With one-shot HSE06 on r2SCAN+rVV10 orbitals and geometries, we obtain for a t-ZrO₂ (101) slab in vacuum (P42/nmc, 6 cation layers) (indexed on a 3.6 × 3.6 × 5.2 Å cell, 1×2 cell, bare, doped with 2 Y for Zr and 1 O vacancy per 91 Å² cell, dopants in the second cation layer) (remark: the same calculation in r2SCAN+rVV10 missed its lab check) a segregation energy ΔE_seg (zero for Y at the film centre, negative = more stable) of -0.579 eV per Y.

With RPBE, we obtain for LiPd2Sn in Fm-3m (remark: not checked against measurements; the lattice has imaginary phonons at 295 K in one or more functionals) a resistivity–mean free path product, constant-λ approximation of 8.63 ×10⁻¹⁶ Ω m².